## hexagonal Y$_2$AlSi$_3$ (space group P-6m2)
r2SCAN meta-GGA results
D$_{calc}$: 4.06 g/cc
cohesive energy (E$_{coh}$): 4.90 eV atom⁻¹
DOS at E$_F$: 0.522 per eV per atom

## monoclinic Mg$_5$TaO$_3$N$_3$ (space group Cm)
r2SCAN+rVV10 results
D$_{calc}$: 5.55 g/cc
cohesive energy (E$_{coh}$): 5.52 eV atom⁻¹